First-principles data

intermetallic YAu2InGa (P4/nmm) / r2SCAN meta-GGA / N(E_F) with SOC 0.44 per eV per atom
intermetallic Ca3La2Ir2 (C2/m) / r2SCAN meta-GGA / imaginary part of the interband dielectric function at 3 eV 11 / imaginary part of the interband dielectric function at 5 eV 5.8
Cs2RbCeCl6 (Fm-3m) / r2SCAN+U / electric field gradient (EFG) V_zz at cesium nuclei 0.00 ×10²¹ V/m² / electric field gradient (EFG) V_zz at rubidium nuclei 0.00 ×10²¹ V/m² / electric field gradient (EFG) V_zz at cerium nuclei 0.00 ×10²¹ V/m² / electric field gradient (EFG) V_zz at chlorine nuclei 0.85 ×10²¹ V/m² / η of the EFG at Cl 0.00 / absolute value of the nuclear quadrupole coupling constant of chlorine 1.69 MHz
Cs6AtBr5 (C2/m) / r2SCAN+SOC / spin-orbit-induced spin splitting in the valence band 0.00 meV / valence-band linear Rashba/Dresselhaus spin-splitting coefficient 0.00 eV Å / conduction band spin-splitting energy 0.00 meV / conduction band spin splitting parameter α_c 0.00 eV Å
YAu2Sb (yttrium gold antimonide) (R3m) / r2SCAN meta-GGA / formation energy from the elements -0.69 eV atom⁻¹
La4PtTe2S (P2/m) / r2SCAN+rVV10 / electron occupation of the 5d subshell per lanthanum atom 2.1 / mean energy of the filled lanthanum 5d states measured from the Fermi level -2.76 eV / electron occupation of the 4f subshell per lanthanum atom 0.2 / mean energy of the filled lanthanum 4f states measured from the Fermi level -2.59 eV / electron occupation of the 5d subshell per platinum atom 8.8 / mean energy of the filled platinum 5d states measured from the Fermi level -3.65 eV
intermetallic Ni2ZnGa (Fm-3m) / r2SCAN meta-GGA / electron occupation of the 4p subshell per gallium atom 2.9 / mean energy of the filled gallium 4p states measured from the Fermi level -4.31 eV
Sr2MgAl3Ge4 (strontium magnesium aluminum germanide) (P-4m2) / r2SCAN meta-GGA / product of resistivity and electron mean free path along the least favourable axis 111 ×10⁻¹⁶ Ω m²